DFT results

With r2SCAN meta-GGA, we obtain for the (1 0 1) face of Ti₈N₅ [P4̄m2, #115] (top layer half a plane of Ti, then Ti₂N₂ and, on the other side, top layer half a plane of Ti, then Ti₂N) a mean specific surface energy of 2.47 J/m2 and a mean tensile surface stress τ (in-plane average) of 1.8 N/m.